Calculated properties

formula	symmetry	system	theory	remark	result
gaseous Al(tBu)Cl2	-	name: (tert-butyl)dichloroaluminium	ωB97X-D3(BJ)	-	Al–C distance (center to ligand) 1.944 Å; Al–Cl distance (center to ligand) 2.089 Å; θ_min(C–Al–Cl) 120 degrees; maximum bond angle θ(C-Al-Cl) 123 degrees; angle subtended at Al by two Cl atoms 117 degrees
InGaZnO4	P2/m	complex formed by indium-site hafnium and the gallium vacancy, cation-ordered phase, lowest-total-energy configuration at each defect charge	DD-r²SCAN	not checked against measurements	trace of the relaxation volume tensor for q = -2, E_F at the VBM 1.7 Å^3; defect relaxation volume in charge state -2 at E_F = E_CBM -5.7 Å^3; biaxial strain coefficient of the formation energy ((001) plane, tensile strain positive) in charge state -2, Fermi energy at the valence-band maximum -241 meV/%; strain coefficient of the formation energy for uniaxial stress along [100], tension positive, charge state q = -2, E_F = VBM -32 meV/%
In dissolved interstitially in a-SiCN:H with 39% H	-	total charge +1, sample mean over the set of cells	r2SCAN	the glass is a bond-switching model	In Bader charge, initial configuration of migration 0.75 e; N↑ − N↓ in the initial state of migration 0 μ_B; distance from In to its nearest atom at the start of migration 2.50 Å; lattice strain energy of the amorphous network before the migration jump 0.44 eV
hydroxylated TiO2 (anatase) (001), 4.7 terminal OH/nm^2	-	reaction O-H* + InMe3 → O-InMe2* + CH4 (first ligand exchange), 1.28 nm² slab cell	transition-state theory on RPBE//r²SCAN+rVV10	r2SCAN+rVV10 missed its lab check on barriers	log10 of the gas-surface reaction rate in s⁻¹ per free site at a reactant gas pressure of 1 Torr and 100 °C -5.0; log10 of the gas-surface reaction rate in s⁻¹ per free site at a reactant gas pressure of 1 Torr and 200 °C -4.0; log10 of the gas-surface reaction rate in s⁻¹ per free site at a reactant gas pressure of 1 Torr and 300 °C -3.4; log10 of the gas-surface reaction rate in s⁻¹ per free site at a reactant gas pressure of 1 Torr and 400 °C -2.9
diamond cubic Si	Fd-3m	complex formed by an interstitial hydrogen atom and an interstitial nitrogen atom, charge 0, atom: N with 1 H at 1.02 Å and 2 Si at 1.70 to 1.71 Å, part of the defect	HSE06 ΔSCF on r²SCAN geometries	such values missed their lab check; one k-point can split like atoms by about 0.3 eV; r2SCAN's shift here is over 25% off that measured for like bonds	N 1s core-level binding energy shift relative to substitutional N on the Si site in charge state -1 -0.03 eV
gas-phase dissociative ionization e⁻ + TiCl3(acac) → TiCl2(acac) + Cl⁺ + 2 e⁻	-	acac: acetylacetonato	ωB97M-V//ωB97X-D3(BJ)	not checked against measurements	minimum energy thermochemically required for the reaction at 0 K 15.85 eV
NH2/H-terminated AlN(10-10) (one NH2 on each surface Al, one H on each surface N)	-	band of the N-H stretch of weakly hydrogen-bonded NH bonded to three Al (6 modes per cell), lateral cell size 0.9 nm²	rev-vdW-DF2	not checked against measurements	IR intensity per cell with the field normal to the surface 110 km/mol
Ir(111) (clean surface)	-	C atom (bonded to 3 H and N; one of 2 alike) of intact adsorbed HNMe2, adsorption density 0.98 nm⁻²	r²SCAN on r²SCAN+rVV10 geometries	-	net Bader charge of the carbon atom in the ground state 0.30 e; q_Bader(C) with the core hole (hole charge included) -0.81 e; number of electrons gained by the adsorbate on core-hole formation from Bader analysis, which overestimates the charge transfer 0.39